First-principles data

At the r²SCAN on HSE06 geometries level, B on Mg's site next to Ga on Mg's site in MgO (Fm-3m) (charge +1, spin 1/2, about Cs symmetry, nucleus: O with 1 B at 1.53 Å and 5 Mg at 2.09 to 2.40 Å, 1.53 Å from the atom with the most spin, mean of 2 alike) (remark: this charge is never the stable one) shows a ¹⁷O quadrupolar coupling constant CQ of -4.24 MHz and a Voronoi spin population of the atom of 0.042 electrons.

At the r²SCAN level, an O atom (bonded to 2 Al at 1.74 to 1.75 Å and 1 Pt at 2.07 Å; 1.9 Å into the amorphous Al2O3 from the electrode's outer plane) in a stack of Pt(111)/a-Al2O3/Pt(111) (remark: one small model of the interface) shows a Bader partial charge q of oxygen (ground state) of -1.48 e and an electron accumulation on the atom upon its core ionization, counted over bands within approx. 1 eV of the Fermi level of -0.04.

At the DD-PBE0 on HSE06 geometries level, the (Zr_Si–S_O) defect complex in α-quartz SiO2 (charge -1, spin 1/2, about C1 symmetry, nucleus: Zr with 3 O at 1.97 to 2.00 Å and 1 S at 2.47 Å, part of the defect and with the most spin) (remark: not checked against measurements) shows a ⁹¹Zr nuclear quadrupole coupling constant (NQCC) of -51.1 MHz.

At the r²SCAN ΔSCF on r²SCAN+rVV10 geometries level, a Ta atom (in Cl4Ta; bonded to 4 Cl, and to 2 O of the surface) of reacted TaCl5 (split into Cl4Ta (on In and O) and Cl (on In)) on bare bixbyite In2O3(111) (coverage 0.56 per nm²) (remark: its lab check passed, but had no case like this; its calibration, in a metal, may not carry over; other products may be lower; less sure for a transition metal in a compound) shows a Ta 4f7/2 core-level binding energy (CLBE, from the surface's pre-adsorption vacuum level, aligned to one measured peak) of 31.46 eV.

At the RPBE//rev-vdW-DF2 level, CH3OH(a) → CH3(a) + OH(a) on Ru(0001) precovered with 2.0 × 10¹⁴ CH2CHCHCH2/cm² (periodic surface cell of 1.02 square nanometres) (remark: not checked against measurements) shows a reaction energy with each species adsorbed separately of -0.40 eV.

According to HSE06, the (N_O–Ga_Hf) defect complex in ordered Hf0.5Zr0.5O2 (No. 7) (polar orthorhombic phase, Hf and Zr in alternate (001) planes, charge +3, spin 1/2, on the O site with 1 Hf and 2 Zr at a mean 2.11 Å, about C1 symmetry, nucleus: Hf with 7 O at 2.09 to 2.27 Å, 2.98 Å from the atom with the most spin) (remark: the isotropic part lacks core polarization) has a ¹⁷⁷Hf HFC principal value Aii (lowest in magnitude) of 18.1 MHz, a ¹⁷⁷Hf principal hyperfine coupling constant (middle by magnitude) of 18.2 MHz and a hafnium-177 hyperfine interaction tensor eigenvalue farthest from zero of 23.6 MHz.

According to LAK on r²SCAN geometries, an In atom (bonded to 4 O; 2.84 Å from the defect) at an O vacancy holding one H (charge -1; as H on metal; the missing O was bonded to 3 In and 1 Zn; nearest metals Zn at 2.1 Å, In at 2.3 Å, In at 2.5 Å, In at 2.5 Å and In at 2.8 Å) in low-density a-InGaZnO4 model with ρ = 5.53 g·cm⁻³ (remark: such values missed their lab check, which had only other elements; a learned potential made the glass; it may ionize in a larger cell; metals trap two of the electrons, and in HSE06 such forms are almost never as stable as charge +1; the sign means little, as η is near 1) has a ¹¹⁵In nuclear quadrupole coupling constant (C_Q) of 114 MHz.

At the HSE06-D3(BJ)//r²SCAN+rVV10 level, the ligand transfer F* + Sn(acac)2 → acac* + SnF(acac), which hands acac to a top Mg atom (originally bonded to 5 F) on MgF2(110) facet (in-plane supercell area: 1.58 nm2) (remark: not checked against measurements) shows an E_ads before reaction (negative = bound) of -1.49 eV, an energy change of reaction, separated reactants to products after desorption of -0.68 eV, an energy of the adsorbed products relative to the separated reactants, before desorption of -0.95 eV and an energy change on desorption of the gaseous product of 0.27 eV.